Simulation summary

Formula	Space group	System	Method	Remark	Result
Ag2TeS	Cmc21	(110) surface, 12.2 Å film	HSE06	doubtful	theoretical bandgap 0.6 eV
(001)-oriented Ta2TiO6 surface	P4_2/mnm	17.8 Å film	r²SCAN+rVV10	-	D(E) averaged from about 0.2 eV below to about 0.2 eV above E_F 0.243 states/eV per atom; spin polarization near E_F 76.08 %; maximum spin magnetic moment on a single atom 0.796 μB